First-principles data

Crystal	System	Functional	Result
gas-phase protolysis MoH2(EtCp)2 + N2H4 → MoH(NH2NH)(EtCp)2 + H2	-	ωB97X-D3(BJ)	length of the newly formed Mo–N bond in the first product 2.04 Å; Mayer bond order (MBO) of the newly formed Mo–N bond in the first product 0.98; Hirshfeld stockholder charge on the first product's molybdenum atom 0.46 e; distance between the two newly bonded H atoms in the second product 0.76 Å; H–H Mayer bond order (newly formed bond, second product) 1.00
reactant complex of the gas-phase ligand exchange Mo((CH3)3CN)2(N(CH3)2)2 + SiH2Cl2 → MoH((CH3)3CN)2(N(CH3)2) + SiHCl2N(CH3)2	singlet spin state	ωB97X-D3(BJ)	distance between the Mo and N atoms whose bond is broken in the reaction 2.12 Å; MBO of the Mo–N bond that breaks in the reaction 0.56; distance between the Si and H atoms whose bond is broken in the reaction 1.47 Å; MBO of the Si–H bond that breaks in the reaction 0.92; molybdenum–hydrogen distance for the bond that the reaction forms 3.33 Å; molybdenum-hydrogen bond order from Mayer analysis for the bond that the reaction forms 0.00
gas-phase protolysis Mo((CH3)3CN)2(N(CH3)2)2 + HCOOH → Mo((CH3)3CN)2(N(CH3)2)(HCOO) + HN(CH3)2	-	ωB97X-D3(BJ)	first reactant's reacting Mo–N bond length 1.96 Å; Mayer bond order of the reacting Mo-N bond in the first reactant 0.81; first reactant's Hirshfeld charge on molybdenum 0.76 e; internuclear distance of the reacting H–O bond in the second reactant 0.97 Å; Mayer bond order of the reacting H-O bond in the second reactant 0.95